Calculations on a neutral vacancy on the Te sublattice (site 2 of 6) in Ge3BiGaTe6 (Cm) (33-atom simulation cell, with respect to the elemental phases) with r²SCAN+rVV10 yield an E_f of 1.25 eV. With r²SCAN, we obtain for a neutral P vacancy (site 5 of 5) in In4Ga2P5As (Pm) (24-atom cell, from the pure elements) an E_f of 2.66 eV. With HSE, we obtain for a neutral Cs vacancy in CsRbS2 (Imm2) (32-atom cell, from the pure elements) (remark: doubtful: it includes the strain energy of another functional's geometry) an E_f of 3.09 eV. Calculations on a neutral S-on-V antisite (14-fold site) in V2S (P4/nmm) (24-atom cell, V-rich) with r²SCAN+D3(BJ) yield an E_f of 2.90 eV. With MACE-MPA-0 (machine-learned potential), we obtain for a neutral vacancy on the In sublattice in In2Ag2GeO6 (C2/m) (33-atom simulation cell, with respect to the elemental phases) an E_f of 6.09 eV. Calculations on a neutral Ca vacancy in a sheet of CaO4Cl2 (28-atom cell, from the pure elements) with r²SCAN+rVV10 yield an E_f of 9.10 eV. Calculations on a neutral Al vacancy (site 1 of 2) in ScInAl2N4 (Pmm2) (32-atom cell, from the pure elements) with r²SCAN yield an E_f of 7.78 eV. Calculations on a neutral vacancy on the C sublattice (next to 4 Si) in WSi2C3 (P3m1) (24-atom simulation cell, with respect to the elemental phases) with GGA-PBEsol yield an E_f of 1.83 eV.